Sr2In4Ga3Al (P-4m2)
functional: DFT (r2SCAN)
R at λ = 450 nm: 65 %
R at λ = 550 nm: 61 %
R at λ = 633 nm: 59 %
R at λ = 650 nm: 59 %

K2NaCu2Cl6 (C2/m)
functional: r2SCAN+rVV10
μ_Cu: 0.33 μB

Sc4HfZr3 (C2/m)
functional: DFT (r2SCAN)
net magnetization: 0.14 Bohr magnetons per atom

La5RhIr2 (Cmcm)
functional: DFT (r2SCAN)
5d orbital population per Ir atom (occupied states): 8.0
DOS-weighted average of E − EF over occupied Ir 5d states: -2.78 eV

SrGe2B2O8 (Pnma)
functional: r2SCAN + spin-orbit coupling
valence-band spin splitting Δv: 0.00 meV
valence-band linear Rashba/Dresselhaus spin-splitting coefficient: 0.00 eV Å
conduction-band spin splitting Δc: 0.00 meV
conduction-band spin-splitting constant α: 0.00 eV Å

Ca2Sc2Si2O (I4/mmm)
functional: DFT (r2SCAN)
λ at the reflectance dip: 540 nm
R_min at the reflectivity dip: 36 %

Cu2AuZn (P4/mmm)
functional: DFT (r2SCAN)
⟨q_Bader⟩(Cu): 0.13 e
⟨q_Bader⟩(Au): -0.70 e
⟨q_Bader⟩(Zn): 0.44 e

ordered Mg0.5Zn0.5Au (I-4m2)
functional: DFT (r2SCAN)
mean atomic volume: 16.4 A^3/atom